First-principles data

When Cl segregant at the Ti-terminated Rh(111)/TiN(111) coincidence interface (1 solute per 1.00 nm², 16:13 surface unit cell match, twist angle 13.9°, TiN strain -0.4% and -0.4%) is calculated with DFT (PBEsol) (remark: not checked against measurements; an idealized interface, with no sites tried inside the TiN), the energy change on moving the solute from a substitutional site in bulk Rh to the most stable segregation site is -0.88 eV.